Calculated properties

## bare W(110), reaction Mo(NMe2)4 → C8H23MoN4* + H* (by C-H scission; Mo(NMe2)4 = tetrakis(dimethylamido)molybdenum) at a full inhibitor layer of butanethiol (bound by BuSH → C4H9* + S* + ½ H2; 2.7 per nm²), less one molecule per cell,, 1.48 nm² cell, gas at 10 Pa
transition-state theory on rev-vdW-DF2//r2SCAN+rVV10 results
remark: not checked against measurements; an unconfirmed saddle; assumes that the H is carried off; its electronic state is in doubt; with estimated vibrations
common logarithm of the net per-site reaction rate in s⁻¹ at 150 °C, competition from other reactions ignored: -0.8
common logarithm of the net per-site reaction rate in s⁻¹ at 250 °C, competition from other reactions ignored: -1.8
common logarithm of the net per-site reaction rate in s⁻¹ at 350 °C, competition from other reactions ignored: -2.5

## amorphous Si3N4 with 4.3×10¹⁴ cm⁻² NH2 and 4.3×10¹⁴ cm⁻² NH, reaction [C6H5S]* + HfCp(NMe2)3 → NMe2* + [C6H5S]Hf(C5H5)(NMe2)2 (HfCp(NMe2)3 = (cyclopentadienyl)tris(dimethylamido)hafnium) at a full inhibitor layer of benzenethiol (bound by PhSH + NH2* → C6H5S* + NH3; 3.4 per nm²), A = 1.16 nm², P = 10 Pa
transition-state theory on rev-vdW-DF2//r2SCAN+rVV10 results
remark: not checked against measurements; from a constrained structure, not a true saddle; its edge-sharing tetrahedra may be unusually reactive; one patch of a glass that a learned potential made; the final products' energy is unknown; the slab has a lower form; with estimated vibrations
common logarithm of the net per-site reaction rate in s⁻¹ at 150 °C, competition from other reactions ignored: -65.3
common logarithm of the net per-site reaction rate in s⁻¹ at 250 °C, competition from other reactions ignored: -53.7
common logarithm of the net per-site reaction rate in s⁻¹ at 350 °C, competition from other reactions ignored: -45.7

## a-SiO2 with a surface OH coverage of 4.1 per nm², reaction O-H* + SiMe2(NMe2)2 → O-SiMe2(NMe2)* + HNMe2 (SiMe2(NMe2)2 = bis(dimethylamino)dimethylsilane), A = 1.45 nm², P = 10 Pa
transition-state theory on HSE06-D3(BJ)//r2SCAN+rVV10 results
remark: r2SCAN+rVV10 missed its lab check on sticking probabilities; one patch of a glass that a learned potential made; the slab has a lower form
common logarithm of the net per-site reaction rate in s⁻¹ at 150 °C, competition from other reactions ignored: 1.4
common logarithm of the net per-site reaction rate in s⁻¹ at 250 °C, competition from other reactions ignored: 0.2
common logarithm of the net per-site reaction rate in s⁻¹ at 350 °C, competition from other reactions ignored: -0.6
common logarithm of the net per-site reaction rate in s⁻¹ at 450 °C, competition from other reactions ignored: -1.1

## amorphous Al2O3 with 7.2 OH per nm², reaction C2H5O* + H2 → EtOH + H* at a full inhibitor layer of ethanol (bound by EtOH + OH* → C2H5O* + H2O; 5.4 per nm²), 1.11 nm² cell, gas at 10 Pa
transition-state theory on ωB97M-V//r2SCAN+rVV10 results
remark: r2SCAN+rVV10 missed its lab check on layers' densities and losses; one patch of a glass that a learned potential made; the loss may only thin the layer; the reference surface relaxed to a lower form; the slab has a lower form
common logarithm of the net per-site reaction rate in s⁻¹ at 150 °C, competition from other reactions ignored: -18.1
common logarithm of the net per-site reaction rate in s⁻¹ at 250 °C, competition from other reactions ignored: -13.5
common logarithm of the net per-site reaction rate in s⁻¹ at 350 °C, competition from other reactions ignored: -10.8
common logarithm of the net per-site reaction rate in s⁻¹ at 450 °C, competition from other reactions ignored: -9.0

## wurtzite CoO(0001) with 5.7 bridging OH per nm² (a model of cobalt's native oxide), reaction [C4H9S]* + Ru(EtCp)2 → EtCp* + [C4H9S]Ru(EtCp) (Ru(EtCp)2 = bis(ethylcyclopentadienyl)ruthenium) at a full inhibitor layer of butanethiol (bound by BuSH + OH* → C4H9S* + H2O; 5.7 per nm²), 1.40 nm² cell, gas at 10 Pa
transition-state theory on optB88-vdW//r2SCAN+rVV10 results
remark: not checked against measurements; a structure isn't fully relaxed; from a constrained structure, not a true saddle; the final products' energy is unknown; this method nearly closes the oxide's gap; with estimated vibrations
common logarithm of the net per-site reaction rate in s⁻¹ at 150 °C, competition from other reactions ignored: -110.3
common logarithm of the net per-site reaction rate in s⁻¹ at 250 °C, competition from other reactions ignored: -89.4
common logarithm of the net per-site reaction rate in s⁻¹ at 350 °C, competition from other reactions ignored: -75.3

## clean Ru(0001) surface, reaction [C4H9S]* + SiH3(NiPr2) → NiPr2* + [C4H9S]SiH3 (SiH3(NiPr2) = (diisopropylamino)silane) at a full inhibitor layer of butanethiol (bound by BuSH → C4H9S* + ½ H2; 5.7 per nm²), less one molecule per cell,, A = 1.57 nm², P = 10 Pa
transition-state theory on r2SCAN+rVV10 results
remark: not checked against measurements; from a constrained structure, not a true saddle; the final products' energy is unknown; with estimated vibrations
common logarithm of the net per-site reaction rate in s⁻¹ at 150 °C, competition from other reactions ignored: -36.7
common logarithm of the net per-site reaction rate in s⁻¹ at 250 °C, competition from other reactions ignored: -29.9
common logarithm of the net per-site reaction rate in s⁻¹ at 350 °C, competition from other reactions ignored: -25.2

## bare Mo(110), reaction Mo(cht)(CO)3 → Mo(cht)(CO)2* + CO* (Mo(cht)(CO)3 = tricarbonyl(cycloheptatriene)molybdenum) at a full inhibitor layer of bis(dimethylamino)dimethylsilane (bound by SiMe2(NMe2)2 → SiC6H17N2* + ½ H2; 2.0 per nm²), 1.54 nm² cell, gas at 10 Pa
transition-state theory on r2SCAN+rVV10 results
remark: not checked against measurements; from a constrained structure, not a true saddle; the inhibitors move aside, over an unknown barrier; the rate leaves out the wait in a deeper state, so may be far too fast; the top may be a constrained point on the way into the layer; with estimated vibrations
common logarithm of the net per-site reaction rate in s⁻¹ at 150 °C, competition from other reactions ignored: -6.8
common logarithm of the net per-site reaction rate in s⁻¹ at 250 °C, competition from other reactions ignored: -6.2
common logarithm of the net per-site reaction rate in s⁻¹ at 350 °C, competition from other reactions ignored: -5.7

## Si(100)-(2×1), with one H on each dimer atom, reaction Si-H* + Hf(NMe2)4 → Si-Hf(NMe2)3* + HNMe2 (Hf(NMe2)4 = tetrakis(dimethylamido)hafnium) at a full inhibitor layer of butylphosphonic acid (bound by BuPO3H2 + H* → PC4H10O3* + H2; 5.1 per nm²), 1.18 nm² cell, gas at 10 Pa
transition-state theory on HSE06-D3(BJ)//r2SCAN+rVV10 results
remark: not checked against measurements; a surface atom is drawn up, over an unknown barrier; from a constrained structure, not a true saddle; its electronic state is in doubt; other bonds change too; the final products' energy is unknown; with estimated vibrations
common logarithm of the net per-site reaction rate in s⁻¹ at 150 °C, competition from other reactions ignored: -78.1
common logarithm of the net per-site reaction rate in s⁻¹ at 250 °C, competition from other reactions ignored: -64.2
common logarithm of the net per-site reaction rate in s⁻¹ at 350 °C, competition from other reactions ignored: -54.7

## amorphous TiO2 with 4.1 OH per nm², reaction [C6H5N]H* + Ti(NMe2)4 → [C6H5N]Ti(NMe2)3* + HNMe2 (Ti(NMe2)4 = tetrakis(dimethylamido)titanium) at a full inhibitor layer of aniline (bound by aniline + OH* → C6H6N* + H2O; 2.7 per nm²), 1.46 nm² cell, gas at 10 Pa
transition-state theory on r2SCAN+rVV10 results
remark: not checked against measurements; one patch of a glass that a learned potential made; with estimated vibrations
common logarithm of the net per-site reaction rate in s⁻¹ at 150 °C, competition from other reactions ignored: -6.4
common logarithm of the net per-site reaction rate in s⁻¹ at 250 °C, competition from other reactions ignored: -6.5
common logarithm of the net per-site reaction rate in s⁻¹ at 350 °C, competition from other reactions ignored: -6.5

## amorphous MoO3 with 4.1 OH per nm² (a model of molybdenum's native oxide), carrying the product of Mo(CO)6 → Mo(CO)5* + CO, reaction Mo(CO)5* + H2 → Mo(CO)5(H2) (which leaves the surface), A = 1.46 nm², P = 10 Pa
transition-state theory on r2SCAN+rVV10 results
remark: not checked against measurements; from a constrained structure, not a true saddle; one patch of a glass that a learned potential made; the precursor's own reaction is doubtful; with estimated vibrations
common logarithm of the net per-site reaction rate in s⁻¹ at 150 °C, competition from other reactions ignored: -3.5
common logarithm of the net per-site reaction rate in s⁻¹ at 250 °C, competition from other reactions ignored: -2.1
common logarithm of the net per-site reaction rate in s⁻¹ at 350 °C, competition from other reactions ignored: -1.1
common logarithm of the net per-site reaction rate in s⁻¹ at 450 °C, competition from other reactions ignored: -0.4

## W native oxide, modeled as a-WO3 with 4.1 OH/nm², reaction [C4H9O3P]H* + Ru(EtCp)2 → [C4H9O3P]Ru(EtCp)* + EtCpH (Ru(EtCp)2 = bis(ethylcyclopentadienyl)ruthenium) at a full inhibitor layer of butylphosphonic acid (bound by BuPO3H2 + OH* → PC4H10O3* + H2O; 1.4 per nm²), less one molecule per cell,, A = 1.46 nm², P = 10 Pa
transition-state theory on r2SCAN+rVV10 results
remark: not checked against measurements; one patch of a glass that a learned potential made; the product can fall back, so it assumes a further step that takes 1 s; with estimated vibrations
common logarithm of the net per-site reaction rate in s⁻¹ at 150 °C, competition from other reactions ignored: -15.7
common logarithm of the net per-site reaction rate in s⁻¹ at 250 °C, competition from other reactions ignored: -13.6
common logarithm of the net per-site reaction rate in s⁻¹ at 350 °C, competition from other reactions ignored: -10.7

## clean Cu(111) surface, reaction C4H10O3P* → C4H10O2P* + O* at a full inhibitor layer of butylphosphonic acid (bound by BuPO3H2 → PC4H10O3* + ½ H2; 5.4 per nm²), supercell area of 1.48 nm²
transition-state theory on optB88-vdW//r2SCAN+rVV10 results
remark: r2SCAN+rVV10 missed its lab check on layers' densities and losses; faster ways of decomposing weren't searched; other bonds change too; the product can fall back, so it assumes a further step that takes 1 s; the products may lie far above their lowest places
common logarithm of the net per-site reaction rate in s⁻¹ at 150 °C, competition from other reactions ignored: -25.1
common logarithm of the net per-site reaction rate in s⁻¹ at 250 °C, competition from other reactions ignored: -20.3
common logarithm of the net per-site reaction rate in s⁻¹ at 350 °C, competition from other reactions ignored: -17.1
common logarithm of the net per-site reaction rate in s⁻¹ at 450 °C, competition from other reactions ignored: -14.7

## a-Ta2O5 with a surface OH coverage of 4.7 per nm², reaction [C2H5O]* + HfCl4 → Cl* + [C2H5O]HfCl3 at a full inhibitor layer of ethanol (bound by EtOH + OH* → C2H5O* + H2O; 4.7 per nm²), less one molecule per cell,, A = 1.27 nm², P = 10 Pa
transition-state theory on ωB97M-V//r2SCAN+rVV10 results
remark: not checked against measurements; an upper limit; one patch of a glass that a learned potential made; the slab has a lower form; with estimated vibrations
common logarithm of the net per-site reaction rate in s⁻¹ at 150 °C, competition from other reactions ignored: 4.2
common logarithm of the net per-site reaction rate in s⁻¹ at 250 °C, competition from other reactions ignored: 4.1
common logarithm of the net per-site reaction rate in s⁻¹ at 350 °C, competition from other reactions ignored: 4.0

## a-HfO2 with a surface OH coverage of 6.7 per nm², reaction [C6H13S]* + HfCp(NMe2)3 → NMe2* + [C6H13S]Hf(C5H5)(NMe2)2 (HfCp(NMe2)3 = (cyclopentadienyl)tris(dimethylamido)hafnium) at a full inhibitor layer of hexanethiol (bound by HexSH + OH* → C6H13S* + H2O; 4.2 per nm²), A = 1.19 nm², P = 10 Pa
transition-state theory on rev-vdW-DF2//r2SCAN+rVV10 results
remark: not checked against measurements; a higher saddle may lie on the way; from a constrained structure, not a true saddle; in the adsorbed product the ligand only bridges to the surface; one patch of a glass that a learned potential made; other bonds change too; the separated products may be too high; with estimated vibrations
common logarithm of the net per-site reaction rate in s⁻¹ at 150 °C, competition from other reactions ignored: -37.0
common logarithm of the net per-site reaction rate in s⁻¹ at 250 °C, competition from other reactions ignored: -31.3
common logarithm of the net per-site reaction rate in s⁻¹ at 350 °C, competition from other reactions ignored: -27.4

## bare C54-TiSi2(001), reaction C3H9Si* + H2O → C3H10Si + OH* at a full inhibitor layer of (dimethylamino)trimethylsilane (bound by SiMe3(NMe2) → SiC3H9* + C2H6N*; 1.3 per nm²), 1.57 nm² cell, gas at 10 Pa
transition-state theory on optB88-vdW//r2SCAN+rVV10 results
remark: r2SCAN+rVV10 missed its lab check on layers' densities and losses; the slab has a lower form; with estimated vibrations
common logarithm of the net per-site reaction rate in s⁻¹ at 150 °C, competition from other reactions ignored: 3.2
common logarithm of the net per-site reaction rate in s⁻¹ at 250 °C, competition from other reactions ignored: 2.8
common logarithm of the net per-site reaction rate in s⁻¹ at 350 °C, competition from other reactions ignored: 2.5
common logarithm of the net per-site reaction rate in s⁻¹ at 450 °C, competition from other reactions ignored: 2.3

## hydroxylated m-ZrO2(-111) with 4.5 bridging OH/nm², reaction O-H* + HfCp2Me2 → O-Hf(C5H5)Me2* + CpH (HfCp2Me2 = bis(cyclopentadienyl)dimethylhafnium), A = 1.33 nm², P = 10 Pa
transition-state theory on ωB97M-V//r2SCAN+rVV10 results
remark: r2SCAN+rVV10 missed its lab check on sticking probabilities; a lower path may exist; includes a rearrangement of the surface; with estimated vibrations
common logarithm of the net per-site reaction rate in s⁻¹ at 150 °C, competition from other reactions ignored: -0.4
common logarithm of the net per-site reaction rate in s⁻¹ at 250 °C, competition from other reactions ignored: -0.8
common logarithm of the net per-site reaction rate in s⁻¹ at 350 °C, competition from other reactions ignored: -1.0
common logarithm of the net per-site reaction rate in s⁻¹ at 450 °C, competition from other reactions ignored: -1.1